Calculated properties

Q: What does r2SCAN+U give for MoBO3 (R-3c)?
A: The magnetic moment is 0.00 μB/atom.

Q: What does r2SCAN+rVV10 give for the (010) Cs₅Ba₄Ta₄O₁₆ surface (Cmmm, No. 65)?
A: The WF is 2.30 eV.

Q: What does DFT-r2SCAN give for the (101̄1) LiCa₃SbO₆ surface (R3̄c, No. 167) (remark: may be polar)?
A: The γ_surf is 1.32 J/m².

Q: What does r2SCAN+rVV10 give for NaInTe₂ (R3̄m, No. 166)?
A: The bulk modulus B0 is 34 GPa.

Q: What does r2SCAN+rVV10 give for the (0001) surface of LiNbSeS (P63mc) (remark: may be polar)?
A: The γ_surf is 1.19 J/m².

Task: estimate the DFT-r2SCAN result for Mn₃Al₂Bi (P4/nmm, No. 129).
Answer: largest local moment 3.69 μ_B, magnetisation μ0M 0.00 T, magnitude of the spin polarisation P at the Fermi energy 0.00 % and FM stabilisation energy against the most favourable competing order -46 meV per magnetic atom

Q: What does DFT-HSE06 give for MgCdBe₂S₄ (Pc, No. 7)?
A: The calculated electronic band gap is 4.17 eV.

Task: estimate the DFT-r2SCAN result for the (110) surface of TiFe (Pm-3m) (no spin).
Answer: γ_surf 2.95 J/m²

Q: What does DFT-r2SCAN give for Li₂GaRhTi₂O₈ (Cmc2₁, No. 36)?
A: The magnetic moment is 0.00 μB/atom.

Task: estimate the r2SCANh result for Ag₁₅BiAl₁₆Se₂₄S₈ (P1, No. 1).
Answer: calculated electronic band gap 1.46 eV

Q: What does r2SCAN+U give for Na₉Ni₅Sn₅O₁₉ (P1, No. 1)?
A: The modulus of elasticity in shear is 70 GPa and the elastic modulus is 174 GPa.

Task: estimate the DFT-r2SCAN result for manganese aluminum (Pmma, No. 51).
Answer: root-mean-square Fermi speed ⟨v_F²⟩^(1/2) 3.17 10⁵ m/s, plasma frequency along the a axis 2.93 eV, plasma energy along the b direction 3.05 eV and plasma frequency for light polarized along c 2.71 eV